Calculated properties

## La2C2Bi (space group C2/c)
r²SCAN results
La 5d orbital occupancy per atom: 1.8
normalized first moment of the occupied La 5d projected density of states about E_F: -2.68 eV
La 4f orbital occupancy per atom: 0.2
normalized first moment of the occupied La 4f projected density of states about E_F: -1.73 eV
C 2p orbital occupancy per atom: 3.0
normalized first moment of the occupied C 2p projected density of states about E_F: -4.56 eV